Calculated properties

1. calcium peroxide (CaO<sub>2</sub>) (I4/mcm, No. 140), (112) slab: r2SCAN+rVV10 surface energy per unit area 0.99 J/m²
2. Al<sub>2</sub>BeN<sub>4</sub>Sn (I-42m, No. 121), (111) slab: r2SCAN meta-GGA (remark: may be polar) surface energy per unit area 2.51 J/m²
3. GaLuO<sub>4</sub>Zn (P2<sub>1</sub>/c, No. 14), (100) slab: r2SCAN meta-GGA surface energy per unit area 0.66 J/m²
4. AuC<sub>18</sub>Si<sub>17</sub>Ta<sub>36</sub> (P-6m2, No. 187), (10-10) slab: r2SCAN meta-GGA surface energy per unit area 2.16 J/m²